Calculated properties

crystal; symmetry; case; theory; theoretical Eg^dir [eV]
LiNbIrTl; F-43m; -; DFT (r2SCAN); 1.242
CaZn2As2; P-3m1; -; DFT (PBEsol); 0.448
Ge₂BiSbS₅; Cm; -; hybrid DFT (HSE06); 0.807
ordered Ge₀.₂₅Si₀.₇₅; R3m; +1.6% biaxial strain in (0001), no Poisson relaxation; hybrid DFT (HSE06); 1.510